crystal, symmetry, lab value, method, D_calc [g/cm3], decomposition energy ΔEd (compound minus competing phases) [meV per atom], E_coh per atom [eV/atom]
beta-In2Se3, R-3m, In2Se3 (hexagonal): density 5.8 g/cm³ (298 K); In2Se3 (phase not stated): cohesive energy 3.05 eV per atom (heats of formation), r2SCAN+rVV10, 6.09, 14, 3.34